{"compound": "Ag1 Rb2 S4 Ta1", "space_group": "Fddd", "method": "r2SCAN+rVV10", "mean Bader charge (Rb) [e]": 0.84, "mean Bader charge (Ag) [e]": 0.32, "mean Bader charge (Ta) [e]": 2.00, "mean Bader charge (S) [e]": -1.00}
{"compound": "AgSc5Se8", "space_group": "F-43m", "method": "r2SCAN+rVV10", "mean Bader charge (Ag) [e]": 0.37, "mean Bader charge (Sc) [e]": 1.81, "mean Bader charge (Se) [e]": -1.18}
{"compound": "Ca2Ag3Zn4Al", "space_group": "P-4m2", "method": "r²SCAN", "mean Bader charge (Ca) [e]": 1.42, "mean Bader charge (Ag) [e]": -0.81, "mean Bader charge (Zn) [e]": -0.27, "mean Bader charge (Al) [e]": 0.67}
{"compound": "Bi2 La1 Mg1", "space_group": "P4/nmm", "method": "r2SCAN+rVV10", "mean Bader charge (La) [e]": 1.38, "mean Bader charge (Mg) [e]": 1.46, "mean Bader charge (Bi) [e]": -1.42}
{"compound": "C6H14CuN8O10", "space_group": "P-1", "method": "r2SCAN+rVV10", "mean Bader charge (Cu) [e]": 1.22, "mean Bader charge (C) [e]": 1.31, "mean Bader charge (O) [e]": -0.83, "mean Bader charge (N) [e]": -0.76, "mean Bader charge (H) [e]": 0.39}
{"compound": "Cu3 Ni3 Pt2", "space_group": "Pmmm", "method": "r²SCAN", "mean Bader charge (Ni) [e]": 0.22, "mean Bader charge (Pt) [e]": -0.69, "mean Bader charge (Cu) [e]": 0.24}
{"compound": "Ni2 Si2 Tm1", "space_group": "I4/mmm", "method": "r²SCAN", "mean Bader charge (Tm) [e]": 1.68, "mean Bader charge (Ni) [e]": -0.63, "mean Bader charge (Si) [e]": -0.21}
{"compound": "Ni2 Ru1 Ta2", "space_group": "P4/mbm", "method": "r²SCAN", "mean Bader charge (Ta) [e]": 1.39, "mean Bader charge (Ni) [e]": -0.99, "mean Bader charge (Ru) [e]": -0.80}
{"compound": "Ni1 Pd5 Pt6", "space_group": "Immm", "method": "r²SCAN", "mean Bader charge (Ni) [e]": 0.54, "mean Bader charge (Pd) [e]": 0.12, "mean Bader charge (Pt) [e]": -0.19}
{"compound": "Ba2 S3 Y1", "space_group": "C2/m", "method": "r2SCAN+rVV10", "mean Bader charge (Ba) [e]": 1.30, "mean Bader charge (Y) [e]": 1.95, "mean Bader charge (S) [e]": -1.52}
{"compound": "Ag1 Mg3 Y4", "space_group": "P4/mmm", "method": "r²SCAN", "mean Bader charge (Y) [e]": 1.15, "mean Bader charge (Mg) [e]": -0.89, "mean Bader charge (Ag) [e]": -1.93}
{"compound": "Ba4 Br1 Cl1 N2", "space_group": "R-3m", "method": "r2SCAN+rVV10", "mean Bader charge (Ba) [e]": 1.35, "mean Bader charge (N) [e]": -1.86, "mean Bader charge (Br) [e]": -0.82, "mean Bader charge (Cl) [e]": -0.85}
{"compound": "As2 Sn2 Ti5", "space_group": "Cmce", "method": "r²SCAN", "mean Bader charge (Ti) [e]": 1.19, "mean Bader charge (Sn) [e]": -1.30, "mean Bader charge (As) [e]": -1.68}
{"compound": "Na3Mg2SbO6", "space_group": "C2/m", "method": "r²SCAN", "mean Bader charge (Na) [e]": 0.86, "mean Bader charge (Mg) [e]": 1.75, "mean Bader charge (Sb) [e]": 2.96, "mean Bader charge (O) [e]": -1.51}
{"compound": "CaPt6Ga4", "space_group": "P-6m2", "method": "r²SCAN", "mean Bader charge (Ca) [e]": 1.47, "mean Bader charge (Pt) [e]": -0.72, "mean Bader charge (Ga) [e]": 0.72}
{"compound": "Ba5LaS6", "space_group": "C2/m", "method": "r2SCAN+rVV10", "mean Bader charge (Ba) [e]": 1.40, "mean Bader charge (La) [e]": 1.86, "mean Bader charge (S) [e]": -1.47}
{"compound": "Ca2 Ir1 Rh3 Sn4", "space_group": "P-4m2", "method": "r²SCAN", "mean Bader charge (Ca) [e]": 1.46, "mean Bader charge (Rh) [e]": -1.03, "mean Bader charge (Ir) [e]": -1.14, "mean Bader charge (Sn) [e]": 0.33}
{"compound": "Ba2 Gd1 O6 Ta1", "space_group": "Fm-3m", "method": "r²SCAN", "mean Bader charge (Ba) [e]": 1.59, "mean Bader charge (Gd) [e]": 2.12, "mean Bader charge (Ta) [e]": 3.00, "mean Bader charge (O) [e]": -1.38}
{"compound": "H3 K1 Rb2", "space_group": "Immm", "method": "r2SCAN+rVV10", "mean Bader charge (Rb) [e]": 0.77, "mean Bader charge (K) [e]": 0.79, "mean Bader charge (H) [e]": -0.77}
{"compound": "K2NaIrO4", "space_group": "I-4", "method": "r²SCAN", "mean Bader charge (K) [e]": 0.84, "mean Bader charge (Na) [e]": 0.89, "mean Bader charge (Ir) [e]": 1.64, "mean Bader charge (O) [e]": -1.05}
{"compound": "La1 O6 Sr2 W1", "space_group": "P-1", "method": "r2SCAN+U", "mean Bader charge (Sr) [e]": 1.61, "mean Bader charge (La) [e]": 2.08, "mean Bader charge (W) [e]": 2.85, "mean Bader charge (O) [e]": -1.36}
{"compound": "As1 N2 Ti3", "space_group": "P6_3/mmc", "method": "r²SCAN", "mean Bader charge (Ti) [e]": 1.64, "mean Bader charge (As) [e]": -1.20, "mean Bader charge (N) [e]": -1.86}
{"compound": "Be1 Mn1 Na1 Se3", "space_group": "Cmcm", "method": "r²SCAN", "mean Bader charge (Na) [e]": 0.87, "mean Bader charge (Be) [e]": 1.64, "mean Bader charge (Mn) [e]": 1.21, "mean Bader charge (Se) [e]": -1.24}
{"compound": "Ca1 P2 Pd2 Y1", "space_group": "P-3m1", "method": "r²SCAN", "mean Bader charge (Ca) [e]": 1.45, "mean Bader charge (Y) [e]": 1.86, "mean Bader charge (Pd) [e]": -0.65, "mean Bader charge (P) [e]": -1.00}
{"compound": "Au7 Cu5", "space_group": "C2/m", "method": "r²SCAN", "mean Bader charge (Cu) [e]": 0.30, "mean Bader charge (Au) [e]": -0.22}
{"compound": "La2 N4 Np1", "space_group": "Pbam", "method": "r²SCAN", "mean Bader charge (La) [e]": 1.88, "mean Bader charge (Np) [e]": 2.33, "mean Bader charge (N) [e]": -1.52}
{"compound": "C16H16O5S", "space_group": "P-1", "method": "r2SCAN+rVV10", "mean Bader charge (C) [e]": 0.12, "mean Bader charge (H) [e]": 0.07, "mean Bader charge (O) [e]": -1.27, "mean Bader charge (S) [e]": 3.26}
{"compound": "C20H30MnN16O4S2", "space_group": "P-1", "method": "r2SCAN+rVV10", "mean Bader charge (Mn) [e]": 1.56, "mean Bader charge (C) [e]": 0.57, "mean Bader charge (O) [e]": -0.50, "mean Bader charge (N) [e]": -0.87, "mean Bader charge (H) [e]": 0.09, "mean Bader charge (S) [e]": 0.17}
{"compound": "Co9 La1 Sc2", "space_group": "R-3m", "method": "r²SCAN", "mean Bader charge (La) [e]": 1.32, "mean Bader charge (Sc) [e]": 1.50, "mean Bader charge (Co) [e]": -0.48}
{"compound": "As1 P1 Sn1 Zn1", "space_group": "I2_12_12_1", "method": "r²SCAN", "mean Bader charge (Zn) [e]": 0.63, "mean Bader charge (Sn) [e]": 0.93, "mean Bader charge (As) [e]": -0.70, "mean Bader charge (P) [e]": -0.85}
{"compound": "In2CrF5", "space_group": "P-1", "method": "r2SCAN+U", "mean Bader charge (In) [e]": 0.90, "mean Bader charge (Cr) [e]": 2.06, "mean Bader charge (F) [e]": -0.77}
{"compound": "At6 Fr2 Na1 Yb1", "space_group": "Fm-3m", "method": "r2SCAN+rVV10", "mean Bader charge (Fr) [e]": 0.84, "mean Bader charge (Na) [e]": 0.85, "mean Bader charge (Yb) [e]": 1.67, "mean Bader charge (At) [e]": -0.70}